Q: What does SevenNet-0 (machine-learned potential) give for Ta<sub>2</sub>WCo (space group Fm-3m, cubic)?
A: The volume per atom is 15.7 A^3/atom.

Q: What does B3LYP give for MnS (space group I-4m2, tetragonal)?
A: The calculated electronic band gap is 3.87 eV.